Computed values

Ca3Rh2In3 (P-62m) by r2SCAN → permittivity at 633 nm (ε1) -4.2, permittivity at 633 nm (ε2) 11
CaY3Au2 (Pmc21) by r2SCAN → formation energy -0.68 eV/atom
orthorhombic AmAl2S4 (Cccm) by r2SCAN → site moments (Am) 6.63 μB
Ca5Sb4 (Cmce) by r²SCAN+rVV10 shifted to the HSE06 gap → refractive index at 589 nm (along a) 4.01, refractive index at 589 nm (along b) 3.90, refractive index at 589 nm (along c) 4.00